Computed values

Within PET-MAD-S 1.6 (machine-learned potential), Ta2NbMo5 (space group I4/mmm) is found to have a wavenumber of the lowest-lying optical phonon at the Brillouin zone centre (negative if imaginary) of 111.2 cm-1.